DFT results

[PBE] Sc₂NiZn (space group P6₃cm): unit-cell parameter a = 7.335 Å, c = 9.064 Å
[PBEsol] WMoO₆ (space group Amm2), biaxial ε∥ = +2%, (001) plane: unit-cell parameter a = 7.540 Å, unit cell dimension b = 5.597 Å, c = 5.416 Å, density = 5.461 g/cc, average distance from each atom to its closest neighbor = 1.800 Å, shortest bond length from Mo to its first coordination sphere = 1.741 Å